Task: estimate the HSE06 on r2SCAN geometries result for an O atom (bonded to 1 Ga and 2 Zn at 1.90 to 1.98 Å) in non-crystalline In–Ga–Zn oxide with [In]:[Ga]:[Zn] = 1:4:1 (defect-free, melt-quenched sample 3) (remark: such values missed their lab check; a learned potential made the glass).
Answer: quadrupole coupling C_Q of ¹⁷O 3.73 MHz

Q: What does RPBE on rescaled r2SCAN geometries give for an unsupported 0.64-nm-thick nanosheet with (111) faces, made of TaC [Fm$\bar{3}$m] (atomic layers: 5, termination: Ta on both faces) (remark: not checked against measurements)?
A: The excess energy over the bulk crystal (0 K, surplus atoms referred to Ta metal) is 0.428 eV/atom and the excess energy per nominal surface area (0 K, surplus atoms referred to Ta metal) is 1.96 J/m².

Q: What does r2SCAN+rVV10 give for a C atom (bonded to H, 2 C and Pt; one of 3 alike) of intact adsorbed Pt(MeCp)Me3 on hydroxylated m-ZrO$_{2}$($\bar{1}$11) slab with 4.5 bridge-bonded OH per nm² of surface (adsorbate coverage of 0.75 per nm²)?
A: The bond length C-H is 1.08 Å, the shortest bond length C-C is 1.41 Å, the longest bond length C-C is 1.44 Å, the bond length C-Pt is 2.33 Å and the height above the adsorbate-free surface's top heavy atom is 1.7 Å.

Q: What does ωB97M-V/SMD//B3LYP-D4 give for Si-C bond breaking by the HF/H$_{3}$O⁺ pair in the water-solvated Si(OSiH$_{3}$)$_{2}$(OH)-CH$_{3}$ cluster model of a low-dielectric-constant organosilicate (reactants plus 3 explicit H2O, preformed etchant complex conc. 1 M, associative mechanism, alt. to lowest path found) (remark: this method missed its lab check)?
A: The Gibbs energy barrier at 25 °C (largest rise from the reactants or any minimum reached first) is 169.9 kJ/mol.

Task: estimate the harmonic transition-state theory on optB88-vdW//rev-vdW-DF2 result for Mo(NH$_{2}$)(HI)I$_{3}$* → Mo(NH$_{2}$)I$_{3}$* + HI* on the Mo/N-terminated β-Mo$_{2}$N(001) surface (remark: the same calculation in rev-vdW-DF2 missed its lab check on barriers; the program warned about an electronic state; only an estimate, as no saddle converged).
Answer: log10 of the forward rate constant in s⁻¹ (200 °C) 11.0, log10 of the forward rate constant in s⁻¹ (300 °C) 11.2 and log10 of the forward rate constant in s⁻¹ (400 °C) 11.4

Task: estimate the LC-ωPBE-D3(BJ)/SMD//B3LYP-D4 result for Si-O bond scission in Si(CH$_{3}$)$_{2}$(OH)-OSi(OH)$_{3}$ (low-k OSG cluster model) by aqueous HF in the presence of HCl (3 more waters included explicitly, 1 mol dm⁻³ etchant with its components already associated, proceeds associatively) (remark: this method missed its lab check; the change with temperature is unreliable).
Answer: log10 of the Eyring rate per bond in s⁻¹ (80 °C, 1 mol/L of preassociated etchant) 2.7

Q: What does CCSD(T)//ωB97X-D3(BJ) give for gaseous ZnMe2(OMe2) (name: (dimethyl ether)dimethylzinc) (remark: not checked against measurements)?
A: The vertical ionization energy is 8.83 eV and the adiabatic ionization energy is 7.95 eV.

Task: estimate the LAK on r2SCAN geometries result for Ge-doped InN (P63mc, 1.39% of In sites substituted, 4.5×10²⁰ cm⁻³) (without spin-orbit coupling, periodic arrangement of neutral dopant atoms, undoped bulk r2SCAN cell dimensions) (remark: the same calculation in HSE06 missed its lab check).
Answer: Fermi level above the valence band edge 1.506 eV, rise of the absorption edge 1.263 eV, optical effective mass of the electrons 0.326 m_e and unscreened plasma energy 1.37 eV

Q: What does r2SCAN with HSE06 band edges give for interstitial W in Al7BN8 [Cm] (an ordered alloy) (remark: a lower state may be missing; spin-orbit coupling matters here, and is left out; less sure for a partly filled d or f shell; the carriers may be the host's own; a charge may not be stable; the host's gap may be too narrow)?
A: The transition level above valence band (-1/-2) is 4.78 eV and the transition level below conduction band (-1/-2) is 0.31 eV.

Q: What does ωB97M-V with measured sublimation enthalpies give for the reaction Rh(CH$_{2}$CHCH$_{2}$)(CO)$_{2}$(g) + 21/4 O$_{2}$(g) → Rh(cr) + 5 CO$_{2}$(g) + 5/2 H$_{2}$O(g) (remark: this method missed its lab check)?
A: The reaction enthalpy at 298 K is -24.49 eV.

Task: estimate the r2SCAN meta-GGA result for an O atom (bonded to 3 Ga at 1.79 to 1.98 Å) in amorphous Ga2O3 (defect-free, quenched sample 6) (remark: such values missed their lab check; a learned potential made the glass).
Answer: quadrupole coupling C_Q of ¹⁷O 5.09 MHz and field-gradient asymmetry η 0.28

Q: What does r2SCAN+rVV10 give for a loss peak (mostly the Ge-H stretch of GeH bonded to three Si) in the infrared difference spectrum (after less before, reacting groups only, field normal to the surface, 20 cm-1 line width) of the step O-H* + HfCl4 → O-HfCl3* + HCl on Si0.5Ge0.5(100), with OH on each dimer's Si and H on its Ge, on alternate sides of the row (1.2 nm² cell) (remark: not checked against measurements; one random arrangement of the alloy; the product may have lower forms)?
A: The infrared intensity lost (per cell, as that of one line of the same height) is 33 km/mol.

Q: What does DD-PBE0 on r2SCAN geometries give for Ag interstitial in hydrogenated amorphous silicon carbonitride (a-SiCN:H, 21 at.% H) (charge q = +1, average of all cells) (remark: not checked against measurements; the glass is a bond-switching model; the guest binds to a flaw of the glass in some cells)?
A: The barrier to migrate 10 Å from its lowest site is 1.75 eV.

Task: estimate the r2SCAN+rVV10 with HSE06 band edges result for Ta on the Zn site (TaZn) in ordered Mg$_{0.5}$Zn$_{0.5}$Se [P$\bar{4}$m2] (ordered alloy, under the most favorable growth conditions for the defect, Δμ_Ta = -0.11 eV and Δμ_Zn = -0.21 eV relative to the elemental phases) (remark: not checked against measurements).
Answer: formation energy with Fermi level at valence band top (charge +2) -0.54 eV, formation energy with Fermi level at valence band top (charge +1) 0.70 eV, formation energy with Fermi level at valence band top (charge 0) 3.45 eV, formation energy with Fermi level at valence band top (charge -1) 6.30 eV and formation energy with Fermi level in mid gap 2.17 eV

Task: estimate the DD-RSH-CAM result for Nb on Mg's site in MgAl2O4 spinel [Fd-3m].
Answer: highest stable charge 3 e

Q: What does LAK with a full core hole on r2SCAN geometries give for an O atom (of a hydroxyl; neighbours Ga at 1.84 Å (which has 4 O), Ga at 1.93 Å (5 O); H at 1.008 Å; 1.01 Å from the defect) at interstitial H (charge +1; as a hydroxyl; nearest metals Ga at 2.3 Å, Ga at 2.5 Å, Ga at 2.5 Å, Ga at 2.7 Å and Zn at 2.8 Å) in a-Ga-Zn-O (cation ratio Ga:Zn = 2:1) (spectrum broadened by 1 eV, photon energies calibrated using the experimental ZnO peak) (remark: not checked against measurements; a learned potential made the glass; includes a lasting rearrangement of the glass)?
A: The peak cross-section of the O K-edge absorption (1st of 2 peaks) is 0.81 Mb and the peak cross-section of the O K-edge absorption (2nd of 2 peaks) is 1.27 Mb.